Calculated properties

formula, system, method, remark, result
clean Pt(111), "reaction C4H7O* → C4H6O + H* at a full inhibitor layer of butanal (bound by butanal → C4H7O* + ½ H2; 5.4 per nm²), cell footprint 1.67 nm²", r²SCAN+rVV10, the reference surface relaxed to a lower form, dTS(C–H) of the bond cleaved in the reaction 1.51 Å; dTS(C–Pt) of the bond cleaved in the reaction 1.97 Å; lower bound on the saddle-point imaginary frequency 942 cm-1; ZPE correction to the barrier -0.17 eV
amorphous SiO2 with 4.1 OH per nm², "H2 adsorbed on a full inhibitor layer of CF3COOH (bound by CF3COOH + OH* → C2O2F3* + H2O; 3.4 per nm²), 1.45 nm² cell", optB88-vdW//r²SCAN+rVV10, r2SCAN+rVV10 missed its lab check on layers' densities and losses; one patch of a glass that a learned potential made; the slab has a lower form, "adsorption energy for molecular (undissociated) adsorption, negative if favourable -0.17 eV"
clean W(110), "reaction Ru(tmm)(CO)3 → C7H5O3Ru* + H* (by C-H scission; Ru(tmm)(CO)3 = tricarbonyl(trimethylenemethane)ruthenium) at a full inhibitor layer of butanethiol (bound by BuSH → C4H9S* + ½ H2; 6.1 per nm²), less one molecule per cell,, lateral cell area 1.48 nm², under 10 Pa of gas", transition-state theory on r²SCAN+rVV10, not checked against measurements; assumes that the H is carried off; the reference layer relaxed to a lower form; with estimated vibrations, "log10 of the net turnover frequency in s⁻¹ at 150 °C, neglecting competing reactions -14.3; log10 of the net turnover frequency in s⁻¹ at 250 °C, neglecting competing reactions -12.2; log10 of the net turnover frequency in s⁻¹ at 350 °C, neglecting competing reactions -10.7"
clean TiN (100) facet, "reaction Mo(cht)(CO)3 → C10H7MoO3* + H* (by C-H scission, on the surface's metal atoms; Mo(cht)(CO)3 = tricarbonyl(cycloheptatriene)molybdenum) at a full inhibitor layer of pyridine (bound by pyridine → C5H4N* + ½ H2; 4.5 per nm²), lateral cell area 1.78 nm², under 10 Pa of gas", transition-state theory on rev-vdW-DF2//r²SCAN+rVV10, not checked against measurements; a higher saddle may lie on the way; other bonds change too; with estimated vibrations, log10 of the rate constant of the reverse reaction in s⁻¹ at 250 °C -2.3
clean Ru(10-10), "reaction MoCl5 → MoCl4* + Cl* at a full inhibitor layer of aniline (bound by aniline → C6H6N* + ½ H2; 3.3 per nm²), cell footprint 0.92 nm²", r²SCAN+rVV10, "its electronic state is in doubt; r2SCAN+rVV10's magnetism here may be an artefact; the inhibitors move aside, over an unknown barrier", Bader charge on the reacting Ru atom in the transition state 0.27 e; Bader charge on the reacting Mo atom in the transition state 1.87 e; Bader charge on the reacting Cl atom in the transition state -0.54 e
"amorphous Si2N2O with 1.7 NH2, 3.4 OH and 3.4 NH per nm²", "tetrakis(dimethylamido)hafnium adsorbed on a full inhibitor layer of (dimethylamino)trimethylsilane (bound by SiMe3(NMe2) + H* → SiC3H9* + C2H7N; 2.5 per nm²), less one molecule per cell,, 1.18 nm² cell", transition-state theory on ωB97M-V//r²SCAN+rVV10, not checked against measurements; one patch of a glass that a learned potential made; the slab has a lower form; with estimated vibrations, kB T² d ln k_des/dT for molecular desorption at 250 °C 0.83 eV; base-10 logarithm of the rate constant for desorption of the intact molecule in s⁻¹ at 150 °C 9.2; base-10 logarithm of the rate constant for desorption of the intact molecule in s⁻¹ at 250 °C 11.1; base-10 logarithm of the rate constant for desorption of the intact molecule in s⁻¹ at 350 °C 12.4
fluorine-functionalized amorphous HfO₂ at a coverage of 6.7 F/nm², "reaction F* + MoOCl4 → Cl* + MoOFCl3, cell footprint 1.19 nm²", r²SCAN+rVV10, one patch of a glass that a learned potential made; the slab has a lower form, newly formed Cl-Hf bond length in the product 2.35 Å
clean Rh(111), "tricarbonyl(trimethylenemethane)ruthenium adsorbed on a full inhibitor layer of (dimethylamino)trimethylsilane (bound by SiMe3(NMe2) → SiC5H14N* + ½ H2; 2.0 per nm²), less one molecule per cell,, cell footprint 0.99 nm²", optB88-vdW//r²SCAN+rVV10, "not checked against measurements; crowded by its periodic images; its electronic state is in doubt; r2SCAN+rVV10's magnetism here may be an artefact; the inhibitors move aside, over an unknown barrier", "adsorption energy for molecular (undissociated) adsorption, negative if favourable -2.73 eV"